r2SCAN+rVV10, against HSE06's band edges predicts that the Li_Mg defect in Mg2Cd2TeS3 (Pmn21) has an EA − EV of the dopant of 0.96 eV and a depth of the defect's deepest level from the nearer band edge of 0.96 eV.

DFT-r2SCAN gives Y2O2Te (Amm2) a net spin moment of 0.00 μB per atom.

DFT-r2SCAN predicts that the (001) surface of NiAl2O (P-4m2) has a surface energy of 0.08 J/m^2.

DFT-r2SCAN predicts that Mg5RhPd5Pb (P4/mmm) has a calculated VBM–CBM gap of 0.00 eV.

DFT-r2SCAN gives the YTiNb2S6(0001) surface (P6322) a surface energy of 1.07 J/m^2.

DFT-HSE06 gives K2CuAs (Cmcm) a calculated direct gap Eg^dir of 1.92 eV, a calculated band gap with SOC of 1.76 eV, a ρ of 3.16 g/cc and a signed distance to the hull of all other phases (positive above) of -25 meV per atom.

derived from a search for surface states (r2SCAN) predicts that MgCdBe2Te4 (Pc) (remark: may differ on a face or cut of like energy) has a fraction of the bulk semilocal band gap retained at the surface of 93 %.

r2SCAN+U+rVV10 predicts that VSbO5 (P21/c) has a calculated direct gap Eg^dir of 1.66 eV.

DFT-HSE06 predicts that Zn8Se7S (F-43m) has a calculated VBM–CBM gap of 2.47 eV.

DFT-r2SCAN predicts that the (110) surface of TiMo2B4 (Immm) has a work function Φ of 4.49 eV.

DFT-r2SCAN gives the PdPtGaAl(100) surface (P21) a surface energy of 1.31 J/m^2.

DFT-r2SCAN predicts that the BaIr2O6(10-12) surface (P-31m) has a surface energy of 0.85 J/m^2.